First-principles data

crystal, symmetry, theory, remark, net magnetic moment μ [μ_B/atom]
B2Co13Lu3, Cmmm, r2SCAN meta-GGA, the magnetic order is undecided, 0.0
Co4GeSi, P3m1, r2SCAN meta-GGA, -, 0.8
K2LaTi2OsO9, P-3m1, r2SCAN+U, -, 0.0
MnN6Ta3V8, Cm, r2SCAN meta-GGA, -, 0.0
F7IrTe, C2/m, r2SCAN+rVV10, -, 0.0
NiScAlS4, Pnma, HSE06+D3, -, 0.0
BIr2, P6_3/mmc, r2SCAN meta-GGA, -, 0.0
CaIr2O5, P42/mnm, r2SCAN meta-GGA, -, 0.2
IrPdS5Zn2, Pm, r2SCAN+rVV10, -, 0.0
Li3NbTe4, P-43m, r2SCAN meta-GGA, -, 0.0
As2Bi2Se3, R-3m, r2SCAN+D4, -, 0.0
CaO5ReSi, C2/c, r2SCAN meta-GGA, -, 0.0